| compound | system | functional | remark | average cation Bader charge in cation layer 1 (counted from the surface with the higher vacuum level) [e] | average cation Bader charge in cation layer 2 (counted from the surface with the higher vacuum level) [e] | average cation Bader charge in cation layer 3 (counted from the surface with the higher vacuum level) [e] | average cation Bader charge in cation layer 4 (counted from the surface with the higher vacuum level) [e] | average cation Bader charge in cation layer 5 (counted from the surface with the higher vacuum level) [e] | average cation Bader charge in cation layer 6 (counted from the surface with the higher vacuum level) [e] |
|---|---|---|---|---|---|---|---|---|---|
| unsupported 8-cation-layer Hf0.5Zr0.5O2 (110) slab cleaved from the monoclinic P21/c phase | alternating Hf/Zr layers, coverage of 1 HCl per 38 Å² surface cell on each side | r²SCAN+rVV10 | not checked against measurements; sensitive to the arrangement of H | 2.61 | 2.67 | 2.66 | 2.66 | 2.66 | 2.66 |